Calculated properties

When Zr₂MnIr₂CuAl₂ (P4̄m2) (P-4m2 order with 100% unlike pairs) is calculated with MS-PBEl, the DOS within ~0.4 eV of EF is 0.455 states/eV per atom.
When Ga₃Al₃N₅P (Pmm2) (-1.5% uniaxial strain along [010]) is calculated with r²SCAN-L (remark: doubtful: the average over energy may be far from the value at the Fermi level itself, and can even change the other way), the DOS within ~0.4 eV of EF is 0.035 states/eV per atom.
We ran r2SCAN on In₂SnGeTe₄ (P1) and found that its DOS within ~0.4 eV of EF is 0.372 states/eV per atom.
We ran r2SCAN on HfWN₂ (P6̄) (+1.6% biaxial strain in the (10-10) plane) and found that its DOS within ~0.4 eV of EF is 0.167 states/eV per atom, its E_strain is 10.58 meV atom⁻¹ and its average in-plane normal stress (+ tensile, − compressive) is 9.154 GPa.
When CrGa (Pm3̄m) (-0.8% uniaxial strain along [111]) is calculated with AM05, the DOS within ~0.4 eV of EF is 0.976 states/eV per atom and the largest local magnetic moment (spin contribution) is 2.818 μ_B.
When Pd4In3 (R-3) (+2.25% uniaxial strain along [1-100], other dimensions held) is calculated with HSE12s, the DOS within ~0.4 eV of EF is 0.283 states/eV per atom.
When Au4S3 (I41/amd) is calculated with HSE06, the DOS within ~0.4 eV of EF is 0.358 states/eV per atom.
We ran r2SCAN on Re₄Se₅Te₃ (P3m1) and found that its DOS within ~0.4 eV of EF is 0.789 states/eV per atom.
When BaTiRuO₆ (P3̄1m) (at 1.5 GPa) is calculated with r2SCAN, the DOS within ~0.4 eV of EF is 0.747 states/eV per atom.
We ran PBEsol on Sr₃Au₂Sn₃Pb (P1̄) (P1 order with 0% unlike pairs) and found that its DOS within ~0.4 eV of EF is 0.417 states/eV per atom and its configurational energy relative to the ordered Cm structure containing 33% unlike pairs is -0.948 meV atom⁻¹.
We ran TASK on Pt₄CoCuAl₆ (I4/mmm) and found that its DOS within ~0.4 eV of EF is 0.305 states/eV per atom.
We ran PBEsol on Y₄RuNi₃ (I4/mmm) (I4/mmm order with 50% unlike pairs) and found that its DOS within ~0.4 eV of EF is 0.607 states/eV per atom, its isotropic shear modulus μ (Hill approximation) is 39.22 GPa, its Hill-averaged Young's modulus is 104.2 GPa, its highest phonon frequency at q = 0 for the cell used in the calculation is 205.9 cm⁻¹, its energy relative to the ordered P4/mmm structure is 8.509 meV atom⁻¹ and its νH is 0.328.
When Ag4SiCSe6 (Pm) is calculated with LDA (remark: doubtful: it relaxed to a cell whose proportions differ from the given one's by over 8%), the DOS within ~0.4 eV of EF is 0.134 states/eV per atom.
When Ti₂Ru₄Ni₂Al₃Si (I4mm) is calculated with vdW-DF3-opt1, the DOS within ~0.4 eV of EF is 0.383 states/eV per atom.
We ran HSE06 on Hf₃Pd₄Si₄ (Immm) (on the lattice of Nb3Pd4Si4) (remark: doubtful: the average over energy may be far from the value at the Fermi level itself, and can even change the other way) and found that its DOS within ~0.4 eV of EF is 0.231 states/eV per atom.
When Ba3Tl2O6 (I4/mmm) is calculated with LDA, the DOS within ~0.4 eV of EF is 0.089 states/eV per atom.